Calculated properties

[r2SCAN] CuAu-type copper indium disulfide, biaxially strained by -0.8% in the (001) plane: strong-absorption edge at α = 10 × 10⁴ cm⁻¹ = 1.964 eV, reflectance R at λ = 589 nm = 26.29 %, refractive index at 589 nm = 2.960, extinction coefficient k at 589 nm = 0.617, refractive index at 193 nm = 2.197, extinction coefficient k at 193 nm = 2.058 [observed: unstrained CuInS2 (chalcopyrite, I-42d): refractive index = 2.6]
[r2SCAN] Lu2Pt2O7 (Fd-3m): strong-absorption edge at α = 10 × 10⁴ cm⁻¹ = 3.187 eV, reflectance R at λ = 589 nm = 22.84 %, refractive index at 589 nm = 2.831, extinction coefficient k at 589 nm = 0.000, refractive index at 193 nm = 1.837, extinction coefficient k at 193 nm = 1.251
[LAK] tetragonal KSrP (P4/nmm): strong-absorption edge at α = 10 × 10⁴ cm⁻¹ = 2.540 eV, reflectance R at λ = 589 nm = 22.26 %, refractive index at 589 nm = 2.786, extinction coefficient k at 589 nm = 0.031, refractive index at 193 nm = 0.840, extinction coefficient k at 193 nm = 1.300
[PBEsol] tetragonal SrSnO3 (strontium tin oxide) (P4/mbm), at the lattice parameters of CaSnO3: strong-absorption edge at α = 10 × 10⁴ cm⁻¹ = 3.975 eV, reflectance R at λ = 589 nm = 13.31 %, refractive index at 589 nm = 2.149, extinction coefficient k at 589 nm = 0.000, refractive index at 193 nm = 2.629, extinction coefficient k at 193 nm = 0.661
[r2SCAN] In3Al2AsSb4 (C2): strong-absorption edge at α = 10 × 10⁴ cm⁻¹ = 1.855 eV, reflectance R at λ = 589 nm = 44.69 %, refractive index at 589 nm = 4.612, extinction coefficient k at 589 nm = 1.363, refractive index at 193 nm = 0.857, extinction coefficient k at 193 nm = 2.248
[HSE06] coesite (SiO2) (C2/c), +1% biaxial strain in the (100) plane: strong-absorption edge at α = 10 × 10⁴ cm⁻¹ = 9.321 eV, reflectance R at λ = 589 nm = 4.567 %, refractive index at 589 nm = 1.544, extinction coefficient k at 589 nm = 0.000, refractive index at 193 nm = 1.644, extinction coefficient k at 193 nm = 0.000 [observed: unstrained SiO2 (coesite, C2/c): refractive index = 1.59 (at 589 nm, single listed index)]
[TPSS] AgAlO2 (P63/mmc), +2.4% biaxial strain in the (11-20) plane: strong-absorption edge at α = 10 × 10⁴ cm⁻¹ = 2.958 eV, reflectance R at λ = 589 nm = 21.43 %, refractive index at 589 nm = 2.724, extinction coefficient k at 589 nm = 0.000, refractive index at 193 nm = 0.959, extinction coefficient k at 193 nm = 0.693
[r2SCAN+D3(BJ)] tetragonal CBr4 (tetrabromomethane) (I-42m): strong-absorption edge at α = 10 × 10⁴ cm⁻¹ = 4.109 eV, reflectance R at λ = 589 nm = 10.96 %, refractive index at 589 nm = 1.990, extinction coefficient k at 589 nm = 0.000, refractive index at 193 nm = 1.833, extinction coefficient k at 193 nm = 1.143 [observed: CBr4 (monoclinic, C2/c): refractive index = 1.726 (at 589 nm, greatest principal value)]
[PBEsol] tetragonal K2MgCl2I2 (I4/mmm), under 2 GPa: strong-absorption edge at α = 10 × 10⁴ cm⁻¹ = 5.140 eV, reflectance R at λ = 589 nm = 11.12 %, refractive index at 589 nm = 2.000, extinction coefficient k at 589 nm = 0.000, refractive index at 193 nm = 2.707, extinction coefficient k at 193 nm = 1.507
[DD-RSH-CAM] cation-ordered rocksalt trilithium niobate: strong-absorption edge at α = 10 × 10⁴ cm⁻¹ = 7.448 eV, reflectance R at λ = 589 nm = 9.324 %, refractive index at 589 nm = 1.879, extinction coefficient k at 589 nm = 0.000, refractive index at 193 nm = 2.240, extinction coefficient k at 193 nm = 0.000
[PBEsol] cubic perovskite lead titanium oxide: strong-absorption edge at α = 10 × 10⁴ cm⁻¹ = 2.612 eV, reflectance R at λ = 589 nm = 29.73 %, refractive index at 589 nm = 3.398, extinction coefficient k at 589 nm = 0.028, refractive index at 193 nm = 2.519, extinction coefficient k at 193 nm = 2.259 [observed: PbTiO3 (P4mm): refractive index = 2.6977 (at 589 nm)]
[r2SCAN0] KAlSiO4 (I-4), -1.5% biaxial strain in the (001) plane, other dimensions held: strong-absorption edge at α = 10 × 10⁴ cm⁻¹ = 9.338 eV, reflectance R at λ = 589 nm = 3.549 %, refractive index at 589 nm = 1.464, extinction coefficient k at 589 nm = 0.000, refractive index at 193 nm = 1.545, extinction coefficient k at 193 nm = 0.000 [observed: unstrained KAlSiO4 (kaliophilite): refractive index = 1.532 (at 589 nm)]
[HSE06] monoclinic ordered Ba0.5Ca0.5Al2O4 (Pm), biaxially strained by -0.75% in the (100) plane: strong-absorption edge at α = 10 × 10⁴ cm⁻¹ = 7.001 eV, reflectance R at λ = 589 nm = 7.283 %, refractive index at 589 nm = 1.739, extinction coefficient k at 589 nm = 0.000, refractive index at 193 nm = 2.009, extinction coefficient k at 193 nm = 0.035
[HSEsol] tetragonal CsSrBi (P4/nmm), under 2 GPa: strong-absorption edge at α = 10 × 10⁴ cm⁻¹ = 2.175 eV, reflectance R at λ = 589 nm = 30.25 %, refractive index at 589 nm = 3.399, extinction coefficient k at 589 nm = 0.373, refractive index at 193 nm = 1.056, extinction coefficient k at 193 nm = 1.208
[rev-vdW-DF2] monoclinic SO3 (sulfuric anhydride) (P21/c), biaxially strained by +2% in the (001) plane: strong-absorption edge at α = 10 × 10⁴ cm⁻¹ = 5.928 eV, reflectance R at λ = 589 nm = 7.750 %, refractive index at 589 nm = 1.772, extinction coefficient k at 589 nm = 0.000, refractive index at 193 nm = 2.456, extinction coefficient k at 193 nm = 0.347
[r2SCAN+D3(BJ)] trigonal Zr2PtS6 (P-31m): strong-absorption edge at α = 10 × 10⁴ cm⁻¹ = 1.718 eV, reflectance R at λ = 589 nm = 39.31 %, refractive index at 589 nm = 3.747, extinction coefficient k at 589 nm = 1.471, refractive index at 193 nm = 1.827, extinction coefficient k at 193 nm = 1.688
[evGW@r2SCAN] GeH4 (P212121): strong-absorption edge at α = 10 × 10⁴ cm⁻¹ = 10.43 eV, reflectance R at λ = 589 nm = 3.909 %, refractive index at 589 nm = 1.493, extinction coefficient k at 589 nm = 0.000, refractive index at 193 nm = 1.608, extinction coefficient k at 193 nm = 0.000
[TASK] triclinic Al4B2N2As3P (P1), under 15 GPa: strong-absorption edge at α = 10 × 10⁴ cm⁻¹ = 3.235 eV, reflectance R at λ = 589 nm = 24.55 %, refractive index at 589 nm = 2.963, extinction coefficient k at 589 nm = 0.068, refractive index at 193 nm = 2.843, extinction coefficient k at 193 nm = 2.088
[HSE06] CsK2TlCl4 (P2/m), +1.5% biaxial strain in the (010) plane: strong-absorption edge at α = 10 × 10⁴ cm⁻¹ = 5.306 eV, reflectance R at λ = 589 nm = 6.691 %, refractive index at 589 nm = 1.698, extinction coefficient k at 589 nm = 0.000, refractive index at 193 nm = 1.990, extinction coefficient k at 193 nm = 0.853
[r2SCAN+D4] tetragonal Ba5Bi2OSe (P4/mmm): strong-absorption edge at α = 10 × 10⁴ cm⁻¹ = 1.704 eV, reflectance R at λ = 589 nm = 31.38 %, refractive index at 589 nm = 3.194, extinction coefficient k at 589 nm = 1.014, refractive index at 193 nm = 1.285, extinction coefficient k at 193 nm = 1.728
[TASK] Ba4PbSeI2 (P2/m), -4.5% biaxial strain in the (001) plane: strong-absorption edge at α = 10 × 10⁴ cm⁻¹ = 1.696 eV, reflectance R at λ = 589 nm = 20.10 %, refractive index at 589 nm = 2.385, extinction coefficient k at 589 nm = 0.695, refractive index at 193 nm = 1.786, extinction coefficient k at 193 nm = 0.715
[r2SCAN] AlSe (Pnnm): strong-absorption edge at α = 10 × 10⁴ cm⁻¹ = 2.784 eV, reflectance R at λ = 589 nm = 22.84 %, refractive index at 589 nm = 2.829, extinction coefficient k at 589 nm = 0.072, refractive index at 193 nm = 1.840, extinction coefficient k at 193 nm = 2.096
[mBJ] monoclinic Cu2HgSiSSe3 (Cm): strong-absorption edge at α = 10 × 10⁴ cm⁻¹ = 1.791 eV, reflectance R at λ = 589 nm = 25.81 %, refractive index at 589 nm = 2.911, extinction coefficient k at 589 nm = 0.631, refractive index at 193 nm = 2.208, extinction coefficient k at 193 nm = 1.534
[evGW0@r2SCAN] tetragonal ordered W0.75Mo0.25O3 (I4mm), +1.2% [100] uniaxial strain: strong-absorption edge at α = 10 × 10⁴ cm⁻¹ = 2.329 eV, reflectance R at λ = 589 nm = 24.40 %, refractive index at 589 nm = 2.950, refractive index at 193 nm = 1.196, extinction coefficient k at 193 nm = 1.290